First-principles data

Compound, Case, Theory, Clamped-ion piezoelectric constant e33 [C/m²], Internal-strain part of the piezoelectric constant e33 [C/m²], Clamped-ion elastic constant C33 [GPa]
wurtzite GaN co-doped with Sr (25% of cation sites) and Hf (25% of cation sites), "stress-free, Ga24Sr12Hf12N48 SQS supercell, one configuration, monodomain", r2SCAN+rVV10, -0.72, 2.42, 307
"calcium-doped HfO2 in the polar Pca2_1 phase, Ca on 6.25% of cation sites with compensating V_O on 3.12% of O sites", "ε_biax = 0%, (001) film, one Hf30Ca2O62 SQS, monodomain, axes: 1 long, 3 along P (P = 0 in fluorite)", r2SCAN+rVV10, 0.53, -1.72, 432
"Al,Ce-codoped polar orthorhombic (Pca2_1) ZrO2 with Al on 6.25% and Ce on 3.12% of the cation sites and compensating vacancies on 1.56% of the O sites", "fully relaxed, one Zr29Al2CeO63 special quasirandom structure (SQS), single-domain, x_1 along the long axis and x_3 along P, with P referenced to fluorite", r2SCAN+rVV10, 0.59, -2.39, 423
polar Pca2₁ phase of Hf0.5Zr0.5O2 doped with N on 3.12% of anion sites and compensated by vacancies on 1.56% of O sites, "fully relaxed, one Hf16Zr16O61N2 special quasirandom structure (SQS), single-domain, x_1 along the long axis and x_3 along P, with P referenced to fluorite", r2SCAN+rVV10, 0.61, -1.77, 441
wurtzite AlN co-doped with Ca (8.33% of cation sites) and Ti (8.33% of cation sites), "stress-free, Al40Ca4Ti4N48 SQS supercell, one configuration, monodomain", r2SCAN+rVV10, -0.50, 2.17, 421